DFT results

When S on C's site next to interstitial C in C (Fd-3m) is calculated with DFT (r2SCAN), the binding energy (positive if they attract) (S_C(+2) + C_i(0) → S_C–C_i(+2)) is 0.96 eV and the binding energy (positive if they attract) (S_C(+1) + C_i(0) → S_C–C_i(+1)) is 2.90 eV.